Computed values

Task: estimate the r²SCAN+rVV10 result for an M-phase (P21/c) HfO2 (111) film with 5 layers of metal ions and vacuum on both sides (exchange of one O for 2 F on both faces, 1 per face per 49 Å² cell) (remark: not checked against measurements).
Answer: in-plane surface stress τ in the direction of the 7.26 Å cell vector (positive in tension) 4.36 N/m, surface stress perpendicular to the 7.26 Å cell edge (tensile positive) 2.48 N/m and magnitude of the shear component of the surface stress along the 7.26 Å axis 0.88 N/m